Calculated properties

## cubic NaCaCoH6 [F-43m, No. 216]
r²SCAN results
conduction-band effective mass: 0.71 m0

## GdYNb2O8 [I-4m2]
r²SCAN results
conduction-band effective mass: 0.99 m0

## orthorhombic Bi2S2Se [Immm, No. 71]
r²SCAN results
remark: doubtful
conduction-band effective mass: 0.18 m0

## trigonal Mg2Ga2S5 [P-3m1, No. 164], 2D form, 2 monolayers
LDA results
conduction-band effective mass: 0.18 m0